Calculated properties

Calculations on SiF3CH3(ads) → SiF2CH3(ads) + F(ads) on the Pt(111) surface with r2SCAN+rVV10//rev-vdW-DF2 (remark: not checked against measurements) yield a reaction energy (each species adsorbed separately) of 1.00 eV.
With optB88-vdW//rev-vdW-DF2, we obtain for the reaction Ni(Me-amd)* → Ni(CH3NC(CH3)NCH2)* + H* on Ni/Si-terminated NiSi(010) (axes b < a < c) (Me-amd: N,N'-dimethylacetamidinate) (remark: this method puts whole depositions too far uphill) a reaction energy (each species adsorbed separately) of -0.54 eV.
With RPBE//rev-vdW-DF2, we obtain for the reaction SiH3Cl* → SiH3* + Cl* on Si-terminated IrSi(011) (axes b < a < c) precovered with 5.1 F per nm² (cell cross-section 1.57 nm^2) (remark: not checked against measurements; it may split as it lands) a reaction energy (each species adsorbed separately) of -0.38 eV.
With optB88-vdW//rev-vdW-DF2, we obtain for the reaction Sc(Me-amd)3* → Sc(Me-amd)2* + Me-amd* on Sc/Si-terminated ScSi(010) (axes c < a < b) (Me-amd: N,N'-dimethylacetamidinate) (remark: this method puts whole depositions too far uphill) a reaction energy (each species adsorbed separately) of -0.76 eV.
Calculations on the reaction HBr* → Br* + H* on Mo(321) precovered with 7.2 Br per nm² (1.11 nm² cell) with rev-vdW-DF2 (remark: not checked against measurements) yield a reaction energy (each species adsorbed separately) of -2.10 eV.
With optB88-vdW//rev-vdW-DF2, we obtain for adsorbed CC(O)CHC(C)O → adsorbed CCCHC(C)O + adsorbed O on η2-CuAl(001) with Al/Cu termination, lattice axes labelled so that b < c < a (remark: not checked against measurements; the surface itself rearranges) a reaction energy (each species adsorbed separately) of -1.11 eV.
Calculations on the reaction SiH2I2* → SiH2I* + I* on Ni-terminated δ-Ni2Si(100) (axes b < a < c) precovered with 13.4 Si per nm² (cell cross-section 1.05 nm^2) with RPBE//rev-vdW-DF2 (remark: not checked against measurements; the surface itself rearranges) yield a reaction energy (each species adsorbed separately) of -1.53 eV.
Calculations on CH3CH2CH2* → CH3CH2CH* + H* on θ-CuAl2(101) (Al/Cu-terminated) with rev-vdW-DF2 (remark: not checked against measurements) yield a reaction energy (each species adsorbed separately) of 0.54 eV.
Calculations on SiClI* dissociation to SiI* + Cl* on the Ti5Si3(0001) surface exposing both Si and Ti with rev-vdW-DF2 (remark: not checked against measurements; the program warned about an electronic state) yield a reaction energy (each species adsorbed separately) of -0.95 eV.
Calculations on the etch step (*N)3Si(NH2) + HCl(g) → (*N)3SiCl + NH3(g) (HCl replacing NH2) on amorphous Si3N4 with 4.3 NH2 and 4.3 NH per nm² (at the Si that starts bonded to N at 1.73, N at 1.73, N at 1.79 and N at 1.79 Å, whose 1.73 Å bond breaks, 1.16 nm² cell) with r2SCAN+rVV10 (remark: not checked against measurements; its edge-sharing tetrahedra may be unusually reactive; one patch of a glass that a learned potential made; one site of one small amorphous model; the surface is metastable, as it has a lower form) yield a reaction energy (from the separated reactants to the separated products) of -0.47 eV, a reaction energy (from the separated reactants to the adsorbed products, before desorption) of -0.98 eV and a desorption energy of the gaseous product of 0.51 eV.
With rev-vdW-DF2, we obtain for the reaction CH3OH* → CH2OH* + H* on Ru(10-15) precovered with 1.8 (EtCp) per nm² (1.69 nm² cell) (remark: not checked against measurements) a reaction energy (each species adsorbed separately) of -0.44 eV.
Calculations on the reaction SiH3Cl* → SiH2Cl* + H* on Si-terminated tetragonal WSi2(112) precovered with 12.1 F per nm² (1.24 nm² cell) with rev-vdW-DF2 (remark: not checked against measurements; the surface itself rearranges; an adsorbed state may be short-lived; the layer rearranges into a higher form than its reference, and a lower one may exist; the layer has a lower arrangement that the search missed; the search may have missed a lower arrangement of the layer; may include a further rebuilding of the surface) yield a reaction energy (each species adsorbed separately) of -0.41 eV.
With optB88-vdW//rev-vdW-DF2, we obtain for the reaction Al(N(CH3)2)F* → AlF* + N(CH3)2* on Al-terminated Ni2Al3(10-11) (remark: this method puts whole depositions too far uphill) a reaction energy (each species adsorbed separately) of -0.19 eV.
Calculations on the reaction Si-N + H2 → Si-H + H-N of one molecule with one Si-N bond in amorphous hydrogenated silicon carbonitride (a-SiCN:H) containing 21 at.% hydrogen (Si46N32C26H28 model) (for a single 1.94 Å bond selected for its low transition-state energy, attacked Si coordinated by 2 N and 2 C, leaving N by 3 Si at 103° and 144° to that bond) with r2SCAN on r2SCAN+rVV10 geometries (remark: the same calculation in r2SCAN+rVV10 missed its lab check on reaction energies; the glass is a bond-switching model; this glass's gap and easiest reactions may be those of defects) yield a reaction energy (from the free gas and the empty glass, negative if favourable) of -0.56 eV.
With r2SCAN on r2SCAN+rVV10 geometries, we obtain for the reaction La-O + HBr → La-Br + H-O of one molecule with one La-O bond in a-La2O3 (for a single typical 2.41 Å bond, target La 6-fold coordinated by O, leaving O 4-fold by La at 95°, 98° and 110° to the bond) (remark: the same calculation in r2SCAN+rVV10 missed its lab check on reaction energies; a learned potential made the glass; other bonds change too; the search is unsure in glasses with a metal; the molecule falls apart with no barrier; the attacked bond doesn't fully break) a reaction energy (from the free gas and the empty glass, negative if favourable) of -0.77 eV.
Calculations on the reaction Co(CH3CH(CH2)CH3)(tmeda)Cl* → Co(CH3C(CH2)CH3)(tmeda)Cl* + H* on Al/Co-terminated CoAl(110) (tmeda: tetramethylethylenediamine) with optB88-vdW//rev-vdW-DF2 (remark: this method puts whole depositions too far uphill; a bond is so stretched that an adsorbate may be little more than its pieces) yield a reaction energy (each species adsorbed separately) of 0.00 eV.
With rev-vdW-DF2, we obtain for ring-opening reaction of cyclo[CCCCHCHCH]* to adsorbed CCHCHCHCC over Rh(100) (remark: not checked against measurements) a reaction energy (each species adsorbed separately) of -1.45 eV.
Calculations on the ligand transfer F* + SiI4 → I* + SiFI3, which hands I to a top La atom (originally bonded to 9 F) on LaF3 (0001) (1.33 nm^2 surface supercell) with HSE06-D3(BJ)//r2SCAN+rVV10 (remark: not checked against measurements; other bonds change too) yield a reaction energy (from the separated reactants to the separated products) of -0.80 eV, a reaction energy (from the separated reactants to the adsorbed products, before desorption) of -1.89 eV and a desorption energy of the gaseous product of 1.09 eV.
With rev-vdW-DF2 on r2SCAN+rVV10 geometries, we obtain for the reaction Hf-N + HCl → Hf-Cl + H-N of one molecule with one Hf-N bond in amorphous Hf2Si2O5N2 (at one 2.55 Å bond picked as typical, with the attacked Hf bonded to 3 N and 3 O, and the leaving N to 2 Si and 2 Hf at angles of 94°, 97° and 132° to the bond) (remark: the same calculation in r2SCAN+rVV10 missed its lab check on reaction energies; a learned potential made the glass; other bonds change too; the search is unsure in glasses with a metal; the molecule falls apart with no barrier; the attacked bond doesn't fully break; includes a lasting rearrangement of the glass) a reaction energy (from the free gas and the empty glass, negative if favourable) of 0.14 eV.
Calculations on the reaction GaCl3(g) → GaCl2* + Cl* (dissociative adsorption; GaCl2 goes to the Al rest atom and Cl to the Al adatom) at an adatom and the nearest rest atom (bare Al and bare Al) on clean AlN(0001)-2×2 with Al adatoms (1.00 nm² cell) with RPBE//r2SCAN+rVV10 (remark: not checked against measurements; other bonds change too) yield a reaction energy (from the separated reactants to the product) of -3.59 eV.
With r2SCAN on r2SCAN+rVV10 geometries, we obtain for the reaction Si-O + HCl → Si-Cl + H-O of one molecule with one Si-O bond in a-Si4O5N2 (for one 1.63 Å Si–O bond selected for low transition-state energy, attacked Si coordinated by 3 O and 1 N, leaving O by 2 Si, Si–O–Si angle 131°) (remark: the same calculation in r2SCAN+rVV10 missed its lab check on reaction energies; a learned potential made the glass; the attacked bond doesn't fully break) a reaction energy (from the free gas and the empty glass, negative if favourable) of 0.70 eV.
Calculations on SiBr2N(CH3)2* dissociation into SiBrN(CH3)2* and Br* on the Si-terminated C49-TiSi2(021) surface (a < c < b) with rev-vdW-DF2 (remark: not checked against measurements) yield a reaction energy (each species adsorbed separately) of -0.73 eV.
Calculations on the reaction Si-O + HBr → Si-Br + H-O of one molecule with one Si-O bond in a-MgSiO3 (reaction at Si in 4-fold O coordination, cleaving a representative 1.62 Å bond to O that is linked to 1 Si and 2 Mg at 100° and 141° to the cleaved bond) with PBE0-D3(BJ) on r2SCAN+rVV10 geometries (remark: the same calculation in r2SCAN+rVV10 missed its lab check on reaction energies; a learned potential made the glass; other bonds change too; the search is unsure in glasses with a metal; the molecule falls apart with no barrier; the attacked bond doesn't fully break; includes a lasting rearrangement of the glass) yield a reaction energy (from the free gas and the empty glass, negative if favourable) of 1.22 eV.
Calculations on the reaction C=C + NH3 → C(NH2)-CH of one molecule with one C=C bond in hydrogen-containing amorphous carbon (36 at.% H, cell formula C96H54) (at a typical 1.32 Å C=C bond, attacked C bonded to 3 C, the other C bonded to 3 C at 116° and 126° to the bond) with PBE0-D3(BJ) on r2SCAN+rVV10 geometries (remark: the same calculation in r2SCAN+rVV10 missed its lab check on reaction energies; the glass is a bond-switching model) yield a reaction energy (from the free gas and the empty glass, negative if favourable) of 1.20 eV.